Compound; Space group; Case; Theory; Surface energy [J/m²]
TaCrGe; P-62m; (11-21) surface; DFT-r2SCAN; 1.87